Calculated properties

| Compound | Space group | Case | Functional | Remark | Result |
|---|---|---|---|---|---|
| ZrHf2N2 (01-15) | R-3m | - | r²SCAN+rVV10 | - | specific surface energy 1.98 J/m^2 |
| VSrO3Cl | Pnma | - | HSE06 hybrid DFT | - | net magnetization 0.00 μB/atom |
| Na4OBr2 | I4/mmm | - | HSE06 hybrid DFT | - | theoretical smallest direct gap 3.47 eV |
| Ga6Ba5O14 (101) | Cmc21 | - | r2SCAN meta-GGA | - | specific surface energy 0.84 J/m^2 |
| Mo8CdEu4Cs3O32 | P1 | - | HSE06 hybrid DFT | - | theoretical band gap 0.00 eV |
| AgGeSiP3 | Cm | - | r2SCAN meta-GGA | - | net magnetization 0.00 μB/atom |
| GdNaCs2I6 | Fm-3m | - | r2SCAN meta-GGA | the magnetic order is undecided | maximum local magnetic moment 7.00 μB; saturation magnetization 0.17 T; FM stabilisation energy against the most favourable competing order 0.0 meV per magnetic atom |
| Sn2Pd3Ca (11-3) | C2/m | - | r2SCAN meta-GGA | - | work function 4.17 eV |
| NiAs-type SnIr | P63/mmc | - | r2SCAN meta-GGA | - | volumetric mass density 13.30 g/cm3; decomposition energy (negative if stable) -20 meV atom⁻¹; E_coh per atom 5.45 eV per atom; N(EF) 0.37 per eV per atom |
| ZrSc3O | Cm | - | r2SCAN meta-GGA | - | net magnetization 0.00 μB/atom |
| Ir2DySi2 (116) | I4/mmm | - | r2SCAN meta-GGA | - | work function 4.13 eV |
| Be2HgSe3 | Cmc21 | spin polarisation off | r2SCAN meta-GGA | - | theoretical smallest direct gap 2.18 eV |